First-principles data

## methylated amorphous SiO2 as a model for SiOCH, with 2.8 Si–CH3 nm⁻² and 1.4 OH nm⁻², reaction O-H* + Si2H6 → O-SiH3* + SiH4, 1.45 nm² cell
r²SCAN+rVV10 results
remark: this method missed its lab check on barriers; one patch of a glass that a learned potential made; the slab may have a lower form
activation barrier (from the adsorbed state): 1.80 eV
transition-state energy (relative to the separated reactants): 1.40 eV

## Si(100)-(2×1), with one H on each dimer atom, reaction SiH3Me → SiH2Me* + H* (opening one of the surface's Si-Si bonds; SiH3Me = methylsilane), 1.18 nm² cell
optB88-vdW//r²SCAN+rVV10 results
remark: r2SCAN+rVV10 missed its lab check on barriers
activation barrier (from the adsorbed state): 2.17 eV
transition-state energy (relative to the separated reactants): 1.84 eV